First-principles data

PBEsol+SOC predicts that the point defect V_Mg× (site 1 of 4) in Mg₇NiO₈ (space group P4/mmm) (simulation box of 32 atoms) (remark: doubtful) has a net magnetic moment of the simulation cell (spin only) of 0.486 μ_B, a largest single-site spin moment (m_max) of 0.200 μ_B and a highest atom-resolved orbital moment m_L in absolute value of 0.032 μ_B.
PBEsol gives Al₅GaPAs₂Sb₃ (space group Cm) an electron effective mass m* of 0.10 m_e.
r2SCAN+rVV10+SOC predicts that the point defect V_Ti× (site 3 of 3) in Ti₅MoZn₄ (space group P4/mmm) (pure-element reservoirs, 40-atom supercell) (remark: doubtful: it includes the strain energy of another functional's geometry) has a formation energy of 3.54 eV.
PET-OMat-S (machine-learned potential) gives the (001) surface of KGeTe3 (space group P-1) (13.0 Å film) a γ_surf of 0.17 J m-2.